At the rev-vdW-DF2//r2SCAN+rVV10 level, the removal of one surface atom as SiBr3(g) on initially bare Si(100), with buckled dimers (p(2×2)), after adsorbing 13.5 Br per nm² (1.18 nm² cell) (remark: not checked against measurements; a rebuilt layer, which a real surface needn't reach; an upper bound) shows an energy cost of removal at the easiest site found, with any ligands abstracted from the surface of 2.38 eV.
According to r2SCAN, Se on O's site in ZnInGaO4 (R3m) (on the 3a site with 1 Ga + 3 Zn neighbours at a mean 1.98 Å) has a nearest-neighbour Se–O distance, charge state +6 of 1.73 Å, a Se dopant offset from the lattice site at q = +6 of 1.80 Å, a nearest-neighbour Se–O distance, charge state +2 of 1.92 Å, a Se dopant offset from the lattice site at q = +2 of 0.95 Å, a nearest-neighbour Se–Zn distance, charge state +1 of 2.35 Å and a Se dopant offset from the lattice site at q = +1 of 0.30 Å.
At the one-shot HSE06 on r2SCAN+rVV10 orbitals and geometries level, a free-standing (011) slab of nonpolar orthorhombic (Pbcn) Hf0.5Zr0.5O2 with 5 cation layers (Miller indices referred to a 4.9 × 5.7 × 5.2 Å cell, alternating Hf and Zr planes, clean surface) (remark: not checked against measurements; it may have no barrier to the lower form; only metastable) shows an E_surf (mean of both faces) of 1.68 J/m2 and an energy difference E − E_m (m: bulk monoclinic P21/c phase) of 880.7 meV per cation.
According to PBEsol ΔSCF on r2SCAN+rVV10 geometries, an F atom (in HF, which has no bond to the surface; bonded to H; donating an H bond to O) of reacted F2 (split into HF (with H from the slab, with no bond to the surface) and F (on N)) on β-Si3N4(0001) with 6.0 OH and 6.0 NH per nm² (coverage 0.67 per nm²) (remark: not checked against measurements; the surface is metastable, as it has a lower form; other products may be lower) has a F 1s binding energy shift relative to F bonded to F in gas-phase F2 of -5.23 eV.